Calculated properties

Calculations on MgZrNi2Bi2 [I-42d] with r2SCAN shifted to the HSE06 gap yield a calculated absorption onset energy minus bandgap of 0.30 eV, a direct absorption edge (α = 10 μm⁻¹) of 0.87 eV, a direct-transition absorption coefficient α(589 nm) of 48 per μm and a photovoltaic efficiency limit of a 0.5 μm film from direct optical transitions of 5.0 %.
Calculations on Y2Cr4Ga3N3 [C2/c] with r2SCAN shifted to the HSE06 gap yield a calculated absorption onset energy minus bandgap of 0.47 eV, a direct absorption edge (α = 10 μm⁻¹) of 1.38 eV, a direct-transition absorption coefficient α(589 nm) of 63 per μm and a photovoltaic efficiency limit of a 0.5 μm film from direct optical transitions of 16.7 %.
Calculations on cubanite (CuFe2S3) [Pnma] with r2SCAN shifted to the HSE06 gap yield a calculated absorption onset energy minus bandgap of 0.29 eV, a direct absorption edge (α = 10 μm⁻¹) of 2.23 eV, a direct-transition absorption coefficient α(589 nm) of 2.2 per μm and a photovoltaic efficiency limit of a 0.5 μm film from direct optical transitions of 18.0 %.
With r2SCAN shifted to the HSE06 gap + SOC, we obtain for FrRbAt2O6 [Pm] a calculated absorption onset energy minus bandgap of 0.01 eV, a direct absorption edge (α = 10 μm⁻¹) of 3.18 eV, a direct-transition absorption coefficient α(589 nm) of 0.97 per μm and a photovoltaic efficiency limit of a 0.5 μm film from direct optical transitions of 19.3 %.
With r2SCAN+rVV10 shifted to the HSE06 gap, we obtain for GaGeBr [Cmcm] a calculated absorption onset energy minus bandgap of 0.03 eV, a direct absorption edge (α = 10 μm⁻¹) of 2.04 eV and a photovoltaic efficiency limit of a 0.5 μm film from direct optical transitions of 28.8 %.
Calculations on Pb2US4Br [C2/m] with r2SCAN+rVV10 shifted to the HSE06 gap yield a calculated absorption onset energy minus bandgap of 0.51 eV, a direct absorption edge (α = 10 μm⁻¹) of 2.79 eV, a direct-transition absorption coefficient α(589 nm) of 0.40 per μm and a photovoltaic efficiency limit of a 0.5 μm film from direct optical transitions of 15.4 %.
Calculations on ZnC4N2H4I2 [P2_1/m] with r2SCAN+rVV10 shifted to the HSE06 gap yield a calculated absorption onset energy minus bandgap of 0.01 eV, a direct absorption edge (α = 10 μm⁻¹) of 3.36 eV, a direct-transition absorption coefficient α(589 nm) of 0.00 per μm and a photovoltaic efficiency limit of a 0.5 μm film from direct optical transitions of 8.4 %.
Calculations on CsRbWF6 [P-31c] with r2SCAN+U shifted to the HSE06 gap yield a calculated absorption onset energy minus bandgap of 4.04 eV, a direct absorption edge (α = 10 μm⁻¹) of 6.45 eV, a direct-transition absorption coefficient α(589 nm) of 0.00 per μm and a photovoltaic efficiency limit of a 0.5 μm film from direct optical transitions of 0.3 %.